Computed values

SnSbTe3 [P21/m] by r2SCAN+rVV10 -> exfoliation energy 21.1 meV/Å², E_exf (no vdW term) 6.26 meV/Å²
orthorhombic N4Ti3Zr [Cmmm, no. 65], neutral point defect V_N by r2SCAN meta-GGA -> vacancy-induced change in total magnetic moment 0.00 Bohr magnetons
wurtzite indium antimonide by r2SCAN+rVV10 -> mass density 5.67 g/cm3, signed distance to the hull of all other phases (positive above) 9 meV per atom, E_coh 2.91 eV per atom [expt.: InSb (F-43m): density 5.78 g/cm³ (300 K), cohesive energy 2.78 eV per atom (enthalpy of atomisation)]
Sb5Se5S2 [C2/m], (40-1) surface by r2SCAN+D4 (remark: perhaps lowered by a distortion) -> surface energy 0.18 J/m²
tetragonal Cu2Ge2Sm [I4/mmm, no. 139] by r2SCAN meta-GGA -> elongation ratio of the Wulff shape 1, flatness of the equilibrium crystal habit 1.384, Wulff area ratio A_{hkl}/A_total for the dominant form 69 %, area-weighted mean surface energy from the Wulff construction 1.15 J/m², ΔEf (5 nm particle) -0.422 eV per atom, Wulff shape sphericity Ψ 0.90
Mg2GeO4 [Fd-3m], interstitial Mg by r2SCAN, against HSE06's band edges -> depth of the defect's deepest level from the nearer band edge 2.17 eV
monoclinic GeO5SrZr [C2/c, no. 15] by r2SCAN+rVV10 -> mass density 4.93 g/cm3, signed distance to the hull of all other phases (positive above) -2 meV per atom, E_coh 6.31 eV per atom
hexagonal ruthenium monoboride (11-21) surface [P-6m2, no. 187] by RPBE (remark: on (11−21), next to B and Ru) -> activation barrier Ea for N2(ads) dissociation calculated with the RPBE functional 2.15 eV, dissociative adsorption barrier of gas-phase N2 (RPBE) 1.54 eV, final-state energy EFS for N2 dissociation (adjacent fragments, RPBE) 1.08 eV, N2 dissociation TS energy (RPBE) 1.537 eV